| Formula | Space group | Functional | Mean atomic volume [Å³ per atom] |
|---|---|---|---|
| Ge2HfO6Sn | P4/m | MACE-MPA-0 (machine-learned potential) | 12.9 |